Simulation summary

crystal  case  method  remark  Et − Ev (+5/+4), a-InGaZn4O7 [eV]
an O vacancy with 2 N in place of 2 O beside it near the interface of amorphous HfO2 on amorphous InGaZn4O7  0.2 Å into the amorphous HfO2 from interface 1  HISS  one site in one model; one charge is only metastable; the glass itself may hold the carrier; involves a charge at which two N have bonded as N2 or its anion; the defect moves or rebonds away from this site; its depth differs with its charge; the same calculation in HSE06 missed its lab check  3.55